First-principles data

Q: What does optB88-vdW//r2SCAN+rVV10 give for the reaction C4H9S* + H2O → BuSH + OH* at a full inhibitor layer of butanethiol (bound by BuSH → C4H9S* + ½ H2; 5.7 per nm²) on bare Ru(0001) (1.57 nm² cell) (remark: r2SCAN+rVV10 missed its lab check on layers' densities and losses; a higher saddle may lie on the way)?
A: The barrier height measured from the adsorbed state is 0.93 eV and the transition-state energy relative to the separated reactants is 0.92 eV.

Q: What does RPBE//r2SCAN+rVV10 give for the reaction B2H6(g) → BH3* + BH3(g) (dissociative adsorption; one BH3 stays on the Si atom) at the two atoms of one dimer (bare Si and bare P) on otherwise H-covered Si(001)-2×1 (2.36 nm² cell) (remark: r2SCAN+rVV10 missed its lab check on barriers; a lower path may exist; no saddle was found)?
A: The ΔE‡ (from the adsorbed state) is 1.08 eV and the effective energy barrier including the desorption step (largest climb from any state to any later state) is 1.25 eV.

Q: What does optB88-vdW//r2SCAN+rVV10 give for the reaction [C2H5O]* + Ru(EtCp)2 → EtCp* + [C2H5O]Ru(EtCp) (Ru(EtCp)2 = bis(ethylcyclopentadienyl)ruthenium) at a full inhibitor layer of ethanol (bound by EtOH → C2H5O* + ½ H2; 6.7 per nm²), less one molecule per cell, on bare TiN(100) slab (surface cell area 1.78 nm²) (remark: not checked against measurements; a lower path may exist; from a constrained structure, not a true saddle; its electronic state is in doubt)?
A: The barrier height measured from the adsorbed state is 6.13 eV.

Task: estimate the r2SCAN+rVV10 result for the etch step XeF2(g) → F (on 1 Al) + XeF (on 1 Al) (XeF2 breaking its Xe-F bond) on Al(111) at zero adsorbate coverage (1.10 nm² supercell) (remark: not checked against measurements; no saddle was found).
Answer: energy barrier from the start of the reaction path 0.00 eV

Task: estimate the r2SCAN+rVV10 result for the reaction Si2H6(g) → SiH3* + SiH3* (dissociative adsorption) at neighbouring atoms of two dimers in one row (bare Ge and bare Ge) on otherwise H-passivated Si(001)-2×1 surface (2.36 nm² supercell) (remark: this method missed its lab check on barriers).
Answer: ΔE‡ (from the adsorbed state) 0.31 eV, transition-state energy relative to the separated reactants -0.12 eV, ΔE‡_rev 2.29 eV and effective energy barrier (largest climb from any state to any later state on the path) 0.31 eV

Task: estimate the optB88-vdW//r2SCAN+rVV10 result for the reaction C4H7O2* + H* → C3H8 + CO2* at a full inhibitor layer of butanoic acid (bound by nPrCOOH + NH2* → C4H7O2* + NH3; 4.3 per nm²) on amorphous Si3N4 with 4.3×10¹⁴ cm⁻² NH2 and 4.3×10¹⁴ cm⁻² NH (surface cell area 1.16 nm²) (remark: r2SCAN+rVV10 missed its lab check on layers' densities and losses; its edge-sharing tetrahedra may be unusually reactive; one patch of a glass that a learned potential made; the slab has a lower form).
Answer: kinetic barrier 3.51 eV, reaction energy to the adsorbed products 0.24 eV, ΔE_rxn to the separated products 0.70 eV and gaseous product desorption energy 0.46 eV

Task: estimate the ωB97M-V//r2SCAN+rVV10 result for the reaction SiH4(g) + H* → SiH3* + H2(g) (exchange with a surface group; the molecule's Si atom gives one of its own H atoms to the leaving group, and takes the surface's) at a surface Si atom on H-covered Si(001)-2×1, strained by +1.5% in its plane (2.44 nm² cell) (remark: not checked against measurements).
Answer: ΔE‡ (from the adsorbed state) 2.58 eV, transition-state energy relative to the separated reactants 2.30 eV, Ea,rev (from adsorbed products) 2.44 eV and effective energy barrier including the desorption step (largest climb from any state to any later state) 2.58 eV

Task: estimate the r2SCAN+rVV10 result for the etch step *PtF4 + *F → PtF5(g) (the Pt is an adatom, and takes F from the terrace) on F-covered Pt(111) (3.7 F atoms per nm² on the terrace) (1.07 nm² supercell) (remark: not checked against measurements; its electronic state is in doubt; other bonds change too).
Answer: forward activation energy 1.11 eV and reverse activation barrier relative to the adsorbed products 1.08 eV